With HSE, we obtain for a neutral vacancy on the Zn sublattice (VZn) in BiZn₂Y₅ [I4/mcm] (pure-element reservoirs, 32-atom supercell) (remark: doubtful: it includes the strain energy of another functional's geometry) an E_f of 1.79 eV.
Calculations on SrPb3Cu2O6 [C2] with GGA-PBEsol yield a V/N of 14.6 Å³ per atom.
With DFT-LDA, we obtain for the (010) surface of ZnP2 [Pna21] (7.6 Å film) a vacuum work function of 5.23 eV.
With r²SCAN+SOC, we obtain for the (10-10) CuScGe surface [P-62m] (film thickness 11.1 Å) a density of states within about 0.2 eV of the Fermi energy of 0.271 states/eV per atom.
Calculations on Tb₃TlRb₂S₆ [C2/m] with GGA-PBEsol yield a total magnetic moment per atom of 1.50 Bohr magnetons per atom.
With MS1, we obtain for Ag substituting for Rh in LaRhSn2 [R-3m] (1 in 8) a density of states within about 0.4 eV of the Fermi energy of 0.478 states/eV per atom.
Calculations on FrGaS2 [C2/c] with r²SCAN yield a computed lowest direct bandgap of 3.538 eV.
Calculations on the (101) PdPt₄Fe surface [P4/mmm] (film thickness 10.6 Å) with r²SCAN yield a density of states within about 0.2 eV of the Fermi energy of 1.073 states/eV per atom, a spin polarisation near the Fermi level of -8.77 % and a largest local magnetic moment (spin contribution) of 3.386 Bohr magnetons.
Calculations on the (11-20) CaBaAs₂ surface [P-6m2] (film thickness 7.1 Å) with PET-OMAD-S (machine-learned potential) (remark: doubtful: the cells may differ in a second way, such as a distortion that only some of them made, so their differences needn't come from the stated change) yield a surface formation energy of 0.70 J/m2.
Calculations on a vanadium-on-Hf substitution in SnHfMg₂O₆ [R3] (1 of 4 replaced) with HSE yield a computed energy separation between the highest filled and lowest empty states of 2.979 eV, a total spin magnetic moment of the cell of 1 Bohr magnetons and a largest local magnetic moment (spin contribution) of 0.982 Bohr magnetons.
With r²SCAN+rVV10, we obtain for a neutral interstitial Cu atom (Cuᵢ) in NiPt₂Cs₂Se₄ [Fmmm] (pure-element reservoirs, 36-atom supercell) (remark: doubtful: it includes the strain energy of another functional's geometry) an E_f of 2.11 eV.
Calculations on the (100) ThLa₂CaN₄ surface [I4/mmm] (film thickness 12.8 Å) with HSE yield a conduction band minimum below the vacuum level of 1.57 eV.
Calculations on CoVTa [Ima2] with r²SCAN yield a heat of formation of -0.08 eV atom⁻¹.
Calculations on KCsI₂O₆ [Pm] with HSE (remark: doubtful: it includes the strain energy of another functional's geometry) yield a mixing energy relative to CsIO₃ and KIO₃ in the Pmn21 structure of 7.015 meV atom⁻¹.
Calculations on the (10-10) AlCu₃Nb₂ surface [P6₃/mmc] (film thickness 12.8 Å) with GGA-PBEsol yield a surface formation energy of 2.18 J/m2.
With GGA-PBEsol, we obtain for the (110) Ru₃B surface [Cmcm] (film thickness 13.3 Å) a surface formation energy of 3.77 J/m2.
With GGA-PBEsol, we obtain for CuVTa [Cmmm] a density of states within about 0.4 eV of the Fermi energy of 0.839 states/eV per atom and a mixing energy relative to V₂Cu and Ta₂Cu in the Fmmm structure of 18.97 meV atom⁻¹.
Calculations on a neutral vacancy on the Zn sublattice (VZn) (site 2 of 4) in ZnCdSeTe [P1] (pure-element reservoirs, 32-atom supercell) with BEEF-vdW (remark: doubtful: it includes the strain energy of another functional's geometry) yield an E_f of 2.46 eV.
With HSE, we obtain for Sn substituting for Ga in Ti2GaC MAX phase [P63/mmc] (1 in 8) a substitution energy E_sub of -0.10 eV.
Calculations on the (100) ScGe₂ surface [Cmcm] (film thickness 7.7 Å) with GGA-PBEsol yield a mean NN distance of 2.687 Å, a film thickness measured between the outermost atomic centers of 6.076 Å and a shortest interatomic distance d_min of 2.589 Å.
Calculations on the (010) ZnBeS₂ surface [Pmn2₁] (film thickness 14.5 Å) with HSE yield a computed Eg of 3.93 eV.
Calculations on a neutral S vacancy (site 1 of 7) in P2S7 [P-1] (36-atom cell) with TPSSh yield a computed widest DOS gap near the Fermi level EF of 2.530 eV and a computed energy separation between the highest filled and lowest empty states of 2.530 eV.
Calculations on the (101) PtRu₂Ti₃ surface [P4/mmm] (film thickness 11.7 Å) with r²SCAN+rVV10+SOC yield a vacuum work function of 3.76 eV.
With rVV10+SOC, we obtain for an isolated sheet of PuBr₃ [Cmcm] (2 layers thick) a largest local magnetic moment (spin contribution) of 4.732 Bohr magnetons and a largest orbital moment magnitude on any atom of 2.932 Bohr magnetons.